trigonal Zn3ZrTi2N6 in P31m, gap: HSE06, wavelength: 589, thickness: 500 by r2SCAN with independent particles and HSE06's gap, at long wavelengths => static refractive index in the independent-particle approximation 2.88, independent-particle birefringence Δn in the long-wavelength limit 0.244
cubic calcium indate in Fd-3m by r2SCANh => magnetic moment per atom 0.00 Bohr magnetons per atom
trigonal InAlTe2IBr in P3m1 by r2SCAN+rVV10 => magnetic moment per atom 0.00 Bohr magnetons per atom
monoclinic GeTeO5 in C2/c by r²SCAN => D_calc 5.07 g/cm^3, energy above the convex hull of competing phases 34 meV per atom, E_coh 4.19 eV atom⁻¹
orthorhombic GaSeCl in Pnnm by r²SCAN => V/N 26.6 Å³/atom
hexagonal Na2CaNb4O8 in P-62m by HSE => calculated bandgap 2.08 eV
trigonal LaSbSiO6 in P312, temperature: 300 by r²SCAN => lattice thermal conductivity along the c axis at 300 K (BTE, r2SCAN) 7.40 W m-1 K-1
cubic zinc oxide in F-43m, temperature: 300, grain: 20 by Boltzmann equation in PET-MAD, on a structure that the potential relaxed and DFT didn't => relative coherence contribution to the lattice thermal conductivity at 300 K (BTE, machine-learned potential) 1.48 %, four-phonon scattering fraction for heat-carrying phonons at 300 K (BTE, MLIP) 14.8 %, phonon MFP at 50% of cumulative κ_L at 300 K from the Boltzmann transport equation with an MLIP 142.5 nm, MLIP lattice thermal conductivity in the a direction at 300 K from the phonon BTE 65.47 W m-1 K-1, MLIP-BTE κ_l ∥ b at 300 K 65.47 W m-1 K-1, c-axis lattice thermal conductivity at 300 K from the Boltzmann transport equation with a machine-learned potential 65.47 W m-1 K-1 [measured: ZnO (P63mc): thermal conductivity = 54 W/(m K) (single crystal, along c, 300 K); ZnO (wurtzite, P63mc): thermal conductivity = 60 W/(m K) (in the basal plane)]
NH4AlGeO4 in Pna21 by r²SCAN => energy separation to the next band at the valence band maximum 0.19 eV
orthorhombic BiAlMoO6 in Pna2_1 by r2SCAN+U => bulk modulus 131 GPa
ZnSb2 in Pna21 by r²SCAN => shear modulus 25 GPa, elastic modulus 62 GPa
tetragonal YCoC in P4/mmm by r²SCAN => shear modulus 75 GPa, elastic modulus 189 GPa
orthorhombic CaGeN2 in P2_12_12_1 by r²SCAN => D_calc 4.48 g/cm^3
tetragonal AgBS2 in I-42d, carriers: both by a thermal average over PBEsol's bands (fitted to HSE06's, with spin-orbit coupling) => m*_cond (electrons, HSE06 bands) 0.370 m₀, m*_h,cond (HSE06 bands) 1.001 m₀
tetragonal PtSe in P4_2/mmc by HSE => magnetic moment per atom 0.00 Bohr magnetons per atom
hexagonal La2Zn6Ge3 in P-62m by r²SCAN => energy above the convex hull of competing phases -18 meV per atom, density of states at the Fermi level 0.10 per eV per atom